Calculated properties

Formula  Space group  System  Theory  Remark  Defect formation enthalpy ΔHf [eV]
cubic perovskite CaCsH3  -  neutral vacancy on the calcium sublattice, 40-atom supercell, elemental reference states  AM05  doubtful: it includes the strain energy of another functional's geometry  6.88
AuAg14Bi  Amm2  neutral O interstitial, 32-atom cell, from the pure elements  DFT-PBEsol  -  0.35
Co3Ni5  #25  neutral vacancy on the cobalt sublattice (site 3 of 3), 32-atom host supercell, Co-rich regime  MACE-MPA-0 (machine-learned potential)  -  1.64
Ag6Al  #148  neutral vacancy on the aluminum sublattice, 28-atom host supercell, Al-rich regime  DFT-r2SCAN  -  1.07
Co3In7  #229  neutral vacancy on the indium sublattice (7-fold site), 40-atom host supercell, In-rich regime  DFT-r2SCAN  -  0.92
La4NiPt3  #25  neutral vacancy on the lanthanum sublattice (next to 1 Ni and 6 Pt), 32-atom supercell, elemental reference states  BEEF-vdW  doubtful: it includes the strain energy of another functional's geometry  2.75
Y3AgAl3Ge2  P31m  neutral Ge vacancy, 27-atom cell, from the pure elements  DFT-HSE06  doubtful: it includes the strain energy of another functional's geometry  2.28
AlO6Y3  #148  neutral interstitial lithium, 40-atom supercell, elemental reference states  TM  doubtful: it includes the strain energy of another functional's geometry  1.70
MoNb3Ru2  #123  neutral vacancy on the ruthenium sublattice, 24-atom supercell, elemental reference states  DFT-r2SCAN  -  1.87
C2MoSi  #160  neutral vacancy on the silicon sublattice, 28-atom supercell, elemental reference states  SevenNet-0 (machine-learned potential)  -  4.89
AsBeGeP  #9  neutral beryllium-on-germanium antisite, 40-atom supercell, elemental reference states  PET-OMAD-S (machine-learned potential)  -  0.65
Au3Cu7Ga4  #2  neutral vacancy on the copper sublattice (next to 1 Au, 6 Cu and 4 Ga), 28-atom supercell, elemental reference states  PET-OMat-S (machine-learned potential)  -  0.19
Ca3MnNiO6  #167  neutral manganese-on-nickel antisite, 44-atom supercell, elemental reference states  DFT-r2SCAN  not the ground state  -1.65
LaRhSiN  P4/nmm  neutral La-on-Rh antisite, 32-atom cell, from the pure elements  DFT-r2SCAN  -  5.97
F6InPt  #2  neutral vacancy on the indium sublattice, 32-atom supercell, elemental reference states  DFT-r2SCAN  doubtful: it includes the strain energy of another functional's geometry  4.68
In4AlSb5  I-4  neutral Al vacancy, 40-atom cell, from the pure elements  MACE-MPA-0 (machine-learned potential)  -  1.21
GaPt6Ti  #123  neutral interstitial nitrogen, 32-atom supercell, elemental reference states  DFT-PBEsol  -  2.48
Al3AsGaP3  #8  neutral vacancy on the aluminum sublattice (next to 1 As and 3 P), 32-atom supercell, elemental reference states  DFT-HSE06  doubtful: it includes the strain energy of another functional's geometry  6.16
CuMoTi2  #225  neutral vacancy on the copper sublattice, 32-atom supercell, elemental reference states  DFT-r2SCAN  -  2.15
OSrY  #2  neutral vacancy on the oxygen sublattice (site 1 of 2), 36-atom supercell, elemental reference states  DFT-PBEsol  -  6.33
Cu7Rh  #225  neutral interstitial carbon, 32-atom host supercell, Rh-rich regime  SOGGA  -  1.65
CdHg4Te8Zn3  #35  neutral mercury self-interstitial, 32-atom supercell, elemental reference states  r²SCAN+D3(BJ)  doubtful: it includes the strain energy of another functional's geometry  1.40
Cd2HgS4Zn  #1  neutral vacancy on the sulfur sublattice (next to 1 Cd, 2 Hg and 1 Zn), 32-atom supercell, elemental reference states  DFT-HSE06  doubtful: it includes the strain energy of another functional's geometry  1.89
ScAu4Zn2Al  R-3m  neutral Sc vacancy, 32-atom cell, from the pure elements  SOGGA  doubtful: it includes the strain energy of another functional's geometry  3.03